Simulation summary

Within r²SCAN+rVV10, the band of the torsion of OH bonded to Mo (mixed with the bend of OH bonded to two Al; one mode per cell) at the reacting site after the step O-MoF5* + H2O → O-MoF4(OH)* + HF (earlier: MoF6 binds at O-H and loses F as HF) on hydroxyl-covered (0001) face of alpha-Al2O3 with 15.3 bridged OH groups/nm² (1.4 nm² cell) (remark: not checked against measurements; the product may have lower forms; less sure, as it couples to atoms that were held) is found to have an integrated IR absorption intensity per cell, polarised along the surface normal of 4.3 km/mol.

The band of the bend of NH bonded to two Si (mixed with the antisymmetric Si-N stretch of NH bonded to two Si; one mode per cell) at the reacting site after the step N-H* + Hf(NEtMe)4 → N-Hf(NEtMe)3* + HNEtMe on β-Si3N4(0001) covered with NH2 (6.0 nm⁻²) and NH (6.0 nm⁻²) (1.5 nm² cell) was studied in DFT-PBEsol (remark: not checked against measurements; the product may have lower forms), where its integrated IR absorption intensity per cell, polarised along the surface normal equals 20 km/mol.

Within rev-vdW-DF2, the band of the antisymmetric deformation of CH3 bonded to N (4 modes per cell) at the reacting site after the step O-H* + O-Hf(C5H5)(NMe2)2* → (O)2Hf(C5H5)(NMe2)* + HNMe2 (earlier: HfCp(NMe2)3 binds at O-H and loses NMe2 as HNMe2) on amorphous SiO2 slab bearing 4.1 OH per square nanometer of surface (1.5 nm² cell) (remark: not checked against measurements; one small patch, and a learned potential made the glass; the product may have lower forms) is found to have an integrated IR absorption intensity per cell, polarised along the surface normal of 6.5 km/mol.

The band of the rock of CH3 bonded to Si (mixed with the antisymmetric Si-C stretch of CH3 bonded to Si; the 3rd highest in wavenumber of 3 such; 3 modes per cell) at the reacting site after the step Ge-H* + SiMe3(NMe2) → Ge-SiMe3* + HNMe2 on H-terminated Ge(100)-(2×1) (one H per dimer atom) (1.3 nm² cell) was studied in rev-vdW-DF2 (remark: not checked against measurements; the product may have lower forms), where its integrated IR absorption intensity per cell, polarised along the surface normal equals 0.8 km/mol.